First-principles data

Crystal	Symmetry	System	Method	Remark	Energy of adsorption per oxygen atom from 1/2 O₂, negative when bound, neglecting zero-point vibrations [eV]
MoSi2	I4/mmm	free-standing 1.19 nm thick (101) film, 12 atomic layers, both faces Si-terminated and cut 0.99 Å above the next Mo layer, with 7.4 O atoms/nm² adsorbed in an ordered layer on the top face	PBEsol on rescaled r²SCAN geometries	not checked against measurements	-3.25
Pt	Fm3̄m, no. 225	unsupported 1.13-nm-thick nanosheet with (111) faces, made, 5 atomic layers, with 7.5 O atoms/nm² adsorbed in an ordered layer on the top face	GGA-PBEsol	not checked against measurements	-1.14